Simulation summary

Task: estimate the HSE06 result for La2Fe2Al2C (C2/m).
Answer: near-Fermi-level density of states (DOS, window half-width ≈ 0.4 eV) 0.362 states/eV per atom

Task: estimate the r2SCAN+SOC result for the (100) surface of La5SiTe4 (I4/m) (10.0 Å film).
Answer: work function 2.7 eV

Task: estimate the HSE06 result for a neutral native Ge interstitial (Ge(i)) in Y8Ge3PS4 (No. 166) (32 atoms per supercell, pure elements as reference) (remark: doubtful: it includes the strain energy of another functional's geometry).
Answer: energy of formation 2.3 eV

Q: What does MS1 give for the (100) surface of V3Si2 (P4/mbm) (9.5 Å film) (remark: doubtful: it includes the strain energy of another functional's geometry)?
A: The surface energy per unit area is 2.7 J m-2.

Task: estimate the mBEEF result for a neutral H interstitial in Cd3Zn2S2Te3 (Cm) (30-atom cell) (remark: doubtful: the moment doesn't fit the electron count, so bands are partly filled on this k-mesh).
Answer: net spin magnetisation per cell 0.779 μ_B and largest local spin magnetic moment μ_spin 0.180 μ_B

Q: What does r2SCAN+rVV10 give for a neutral Pd-site vacancy (V(Pd)) in NiPd2 (No. 139) (27-atom supercell) (remark: doubtful: the cells may be in different spin or electronic states, so their differences needn't come from the stated change)?
A: The near-Fermi-level density of states (DOS, window half-width ≈ 0.4 eV) is 0.832 states/eV per atom, the spin polarization near E_F is -55.55 % and the largest local spin magnetic moment μ_spin is 1.169 μ_B.

Task: estimate the HSE06 result for S substituting for O (S(O)) in cesium peroxide (CsO) (No. 64) (substituted fraction x = 1/16).
Answer: length of lattice vector a 7.648 Å, b-axis lattice constant 7.881 Å, unit cell dimension c 7.307 Å, mean shortest interatomic distance from the doping site 1.670 Å and per-atom volume change ΔV/V_0 3.807 %

Task: estimate the LDA result for a CoTi(100) slab (No. 62) (13.0 Å slab).
Answer: work function 3.7 eV